First-principles data

We ran r2SCAN on IrMoTa2 (Fm-3m, no. 225) and found that its computed band gap is 0.00 eV.

We ran RPBE on the (110) surface of Mo2O5 (I-4) and found that its adsorption energy of N by RPBE is -0.17 eV.

When indium tantalate (C2/c, no. 15) is calculated with r2SCAN, of the electrons alone, at long wavelengths, the birefringence is 0.159 and the refractive index is 2.164.

We ran r2SCAN+rVV10 on AuHf6Mo11O48 (P1) and found that its volume is 14.8 Å³ per atom.

We ran HSE06 on Tl2GeTe5 (P4/mbm, no. 127) and found that its computed band gap is 0.19 eV. As measured, it has a band gap of 0.17 eV (Seebeck curve shape).

When Pd20La3Si6 (Fm-3m, no. 225) is calculated with r2SCAN, the density is 9.54 g/cm³, the energy above competing phases is -28 meV/atom, the cohesive energy is 5.01 eV/atom and the states at Fermi level is 0.38 per eV per atom.

When the (110) surface plane of BeGeAs2 (I-42d, no. 122) is calculated with r2SCAN+rVV10, the semilocal electron affinity is 4.32 eV and the semilocal ionisation energy is 5.19 eV.

We ran r2SCAN on IrFe3 (Fm-3m, no. 225) and found that its density is 11.76 g/cm³, its energy above competing phases is 7 meV/atom, its cohesive energy is 5.43 eV/atom and its states at Fermi level is 0.28 per eV per atom.

We ran r2SCAN+rVV10 on the (11-3) surface of BaTl8 (I4/mmm) (remark: perhaps lowered by a distortion) and found that its surface energy is 0.48 J/m².

When NbTa (Cmmm, no. 65) is calculated with r2SCAN, the energy of formation is 0.00 eV per atom.

When the (112) surface plane of AlIrY (Pnma, no. 62) is calculated with r2SCAN, the work function is 3.68 eV.

We ran r2SCAN on TcIr3 (P63/mmc) and found that its shear modulus is 177 GPa and its Young's modulus is 459 GPa.

We ran r2SCAN on Rb2SeCl4 (P4/mmm) and found that its bulk modulus is 12 GPa.

When TaGe38Sb7I8 (R3) is calculated with HSEsol, the energy of formation is -0.04 eV per atom.

We ran HSE06 on Ba3WO6 (Fm-3m) and found that its computed least direct gap is 4.16 eV, its density is 6.67 g/cm³ and its energy above competing phases is 102 meV/atom.

We ran optB86b-vdW on InKO (C2/m, no. 12) and found that its energy of formation is -1.23 eV per atom.

We ran HSE06 on CrPdSbO6 (P42nm, no. 102) and found that its computed band gap is 2.09 eV.

When Be2MgSe3 (Cc, no. 9) is calculated with r2SCAN+rVV10, the volume is 19.8 Å³ per atom.

When the (10-10) surface plane of stillwellite-type barium borophosphate is calculated with HSE06, as a correction to r2SCAN, the electron affinity by HSE06 is 0.50 eV and the ionisation energy by HSE06 at the most stable face is 8.02 eV.

When As incorporated on the C sublattice (As_{C}) in C6O3N6 (P63/m, no. 176) is calculated with the study of a defect in HSE06 (with r2SCAN+rVV10's lattice and size correction), the defect's donor level by HSE06, below the conduction-band bottom is 2.58 eV, the defect's acceptor level by HSE06, above the valence-band top is 2.97 eV and the defect's deepest level by HSE06, from the nearer band edge is 1.05 eV.

When the (110) surface plane of SnPb (F-43m, no. 216) is calculated with r2SCAN+rVV10, the surface energy is 0.59 J/m².

When GaCdON (Pca21, no. 29) is calculated with r2SCAN, the density is 6.56 g/cm³, the energy above competing phases is 51 meV/atom and the cohesive energy is 3.82 eV/atom.

When orthorhombic Ca3AsN is calculated with r2SCAN+rVV10, the energy of formation is -1.33 eV per atom.

We ran r2SCAN+rVV10 on Ce2(CN2)3 (C2/m) and found that its bulk modulus is 94 GPa.

When the (041) surface plane of In3Rh4Nd2 (Cmce, no. 64) is calculated with r2SCAN, the surface energy is 1.38 J/m².

When defect chalcopyrite zinc aluminum selenide is calculated with the study of doping limits (r2SCAN, against HSE06's band edges), the n-type doping limit below the conduction-band bottom is 0.409 eV and the p-type doping limit above the valence-band top is 0.88 eV.

We ran G0W0@r2SCAN (with r2SCAN's spin-orbit coupling added) on barium metavanadate (C222, no. 21) and found that its computed least direct gap by G0W0 with spin-orbit coupling is 5.16 eV and its computed excess of the least direct gap over the band gap by G0W0 with spin-orbit coupling is 0.06 eV.

When MgAl10O16 (R3m) is calculated with r2SCAN, the bulk modulus is 208 GPa.

When Co3Cr3Ta6C2 (Imm2, no. 44) is calculated with r2SCAN, the shear modulus is 135 GPa and the Young's modulus is 338 GPa.

When ErTl3Se3 (R-3, no. 148) is calculated with r2SCAN, the volume is 32.2 Å³ per atom.

When Sc5AsTe5 (C2/m, no. 12) is calculated with r2SCAN+rVV10, the volume is 26.1 Å³ per atom.

We ran r2SCAN on the (110) surface of zinc-blende InSb (F-43m) and found that its adsorption energy of whole CH4 in r2SCAN is -0.09 eV.